DFT results

According to r2SCAN, Cs2(O2)F6 in P1 has a calculated minimum direct band gap of 1.84 eV.
At the r2SCAN level, Pd9Si2Sb in P4/mmm shows an optical absorption per unit volume of a small spherical particle in water between 400 and 700 nm of 11 μm²/μm³ and an optical absorption per unit volume of a small spherical particle in water between 700 and 1350 nm of 2.5 μm²/μm³.
At the r2SCAN shifted to the HSE06 gap level, Cu2MoO5 in C2/m shows a n_∞ of 2.14, a high-frequency dielectric constant ε_∞ of 4.56, a refractive index n (λ = 589 nm) of 2.24, a long-wavelength birefringence of 0.085, a birefringence value (Δn) at λ = 589 nm of 0.089 and a constringence of 12.
At the r2SCAN+rVV10 level, Hg3OsF6 in C2/m shows an Os spin moment magnitude (with SOC) of 1.36 μB.
At the r2SCAN level, Pd2CuGa8 in C2/m shows a mean Bader charge on palladium atoms of -0.80 e, a mean Bader charge on copper atoms of -0.14 e and a mean Bader charge on gallium atoms of 0.22 e.
According to r2SCAN, In4GaSn5 in Cmmm has a CIE 1976 lightness of 94, a CIELAB a* of 0.00, a CIE b* of -1 and a C*_ab of 1.
At the r2SCAN level, Hf2CoAs in P21/m shows a N(E_F) of 0.51 per eV per atom.
At the r2SCAN level, Zr2NiAu3Al2 in P3m1 shows an average interband contribution to Im(ε) in the 800–2500 nm range of 23.
At the r2SCAN level, lithium permanganate in Cmcm shows a slope of E_g versus pressure of -32.7 meV/GPa, a calculated bandgap volume deformation potential α_V of 0.97 eV, a calculated direct band gap deformation potential ∂E_g,dir/∂ln V of 1.41 eV and a K of 29.8 GPa.
According to r2SCAN, Gd3RuO7 in Cmcm has a bulk/shear modulus ratio of 1.82, a longitudinal wave velocity of 5.71 km s⁻¹, a speed of sound (transverse waves) of 3.21 km s⁻¹, an average sound velocity of 3.58 km s⁻¹, a Θ_D of 452 K and an amorphous limit of the lattice thermal conductivity of 1.2 W/(m·K).
According to r2SCAN, ZrZn12 in I4/mmm has a real part of the dielectric constant at a wavelength of 633 nm of 8.6 and an imaginary part of the dielectric function at 633 nm of 26.
According to r2SCAN+rVV10, C8H12N2O2 in P21/c has a magnitude of C_Q(N) of 1.79 MHz and a highest pure quadrupole resonance frequency of nitrogen of 1.60 MHz.
According to r2SCAN shifted to the HSE06 gap, NdZnSbO in P4/nmm has a RI at 589 nm (polarization ⊥ c) of 3.84 and a c-axis refractive index at 589 nm of 3.51.
According to r2SCAN+rVV10, Ta2WTe6 in C2/m has an imaginary dielectric function ε_2 (interband only) at 3 eV of 10 and an imaginary dielectric function ε_2 (interband only) at 5 eV of 12.
According to r2SCAN, CoGa4 in Im-3m has a second-order elastic constant C11 of 158 GPa, a second-order elastic constant C12 of 60.4 GPa and a second-order elastic constant C44 of 51.6 GPa.
According to r2SCAN+rVV10, LaGeSe3 in P21/c has a La 5d orbital occupancy per atom of 1.7, a La 4f orbital occupancy per atom of 0.2, a centre of gravity of the occupied La 4f states with respect to the top of the valence band of -1.47 eV, a Ge 4s orbital occupancy per atom of 1.3, a centre of gravity of the occupied Ge 4s states with respect to the top of the valence band of -9.34 eV and a Ge 4p orbital occupancy per atom of 2.4.